First-principles data

La4NiAl12 (space group Im-3m, #229)
functional: r2SCAN
Re ε_r at 633 nm wavelength: -2.6
dielectric loss factor ε″ at 633 nm wavelength: 29

LaCu2 (space group I41/amd)
functional: r2SCAN
Re ε_r at 633 nm wavelength: -13
dielectric loss factor ε″ at 633 nm wavelength: 15

Pt9CuSb2 (space group P4/mmm, #123)
functional: r2SCAN
Re ε_r at 633 nm wavelength: 0.50
dielectric loss factor ε″ at 633 nm wavelength: 39

Pt5Cu6Au (space group Cmmm, #65)
functional: r2SCAN
Re ε_r at 633 nm wavelength: -9.9
dielectric loss factor ε″ at 633 nm wavelength: 17

Ti2NiIr (space group Fm-3m)
functional: r2SCAN
Re ε_r at 633 nm wavelength: 7.2
dielectric loss factor ε″ at 633 nm wavelength: 11

Sr2MgCu6Zn (space group C2/m)
functional: r2SCAN
Re ε_r at 633 nm wavelength: -13
dielectric loss factor ε″ at 633 nm wavelength: 12

Ta2V3Mo3 (space group Immm, #71)
functional: r2SCAN
Re ε_r at 633 nm wavelength: -4.1
dielectric loss factor ε″ at 633 nm wavelength: 27

HfTi2S (space group Cmcm, #63)
functional: r2SCAN
Re ε_r at 633 nm wavelength: 2.5
dielectric loss factor ε″ at 633 nm wavelength: 20

NiRu4P3 (space group P63mc)
functional: r2SCAN
Re ε_r at 633 nm wavelength: 3.0
dielectric loss factor ε″ at 633 nm wavelength: 17

Zr6In2ON (space group I4/mmm, #139)
functional: r2SCAN
Re ε_r at 633 nm wavelength: 11
dielectric loss factor ε″ at 633 nm wavelength: 19

LaRuSn (space group Pnma, #62)
functional: r2SCAN
Re ε_r at 633 nm wavelength: 6.3
dielectric loss factor ε″ at 633 nm wavelength: 18

La2AgIn (space group Pmm2, #25)
functional: r2SCAN
Re ε_r at 633 nm wavelength: -5.2
dielectric loss factor ε″ at 633 nm wavelength: 19

MgPd3 (space group I4/mmm, #139)
functional: r2SCAN
Re ε_r at 633 nm wavelength: -1.1
dielectric loss factor ε″ at 633 nm wavelength: 23

SrCuSb2 (space group P4/nmm, #129)
functional: r²SCAN+rVV10
Re ε_r at 633 nm wavelength: -1.2
dielectric loss factor ε″ at 633 nm wavelength: 4.2

Mg3Pd2AuGa3 (space group P-62m, #189)
functional: r2SCAN
Re ε_r at 633 nm wavelength: -21
dielectric loss factor ε″ at 633 nm wavelength: 17

TiNbCuAu (space group P4mm, #99)
functional: r2SCAN
Re ε_r at 633 nm wavelength: 6.2
dielectric loss factor ε″ at 633 nm wavelength: 33